When the etch step (*O)2SiF2 + HF(g) → (*O)SiF3 + *OH (HF breaking the Si-O back bond, with a neighbouring group of the surface as the proton's relay) on silanol-terminated alpha-quartz SiO2 (0001) surface, 9.7 OH nm⁻², all geminal (1.44 nm^2 surface supercell) is calculated with ωB97M-V//r2SCAN+rVV10 (remark: not checked against measurements), the ΔE_ads before reaction (negative if bound) is -0.47 eV, the ΔE_rxn (separated reactants → product) is 0.00 eV and the energy of reaction at the most stable site found, referenced to the separated reactants is -0.37 eV. When the reaction Ga(CH3)3(g) + H* → Ga(CH3)2* + CH4(g) (exchange with a surface group; the two bonds swap partners) at a surface Si atom on H:Si(001)-2×1 (slab area 2.36 nm² per cell) is calculated with RPBE//r2SCAN+rVV10 (remark: not checked against measurements), the ΔE_ads of the pre-reaction complex (negative when bound) is 0.26 eV, the overall reaction energy ΔE (isolated reactants → isolated products) is -0.62 eV, the energy of the adsorbed products relative to the separated reactants, prior to desorption is -0.38 eV and the ΔE for desorption of the volatile product is -0.24 eV.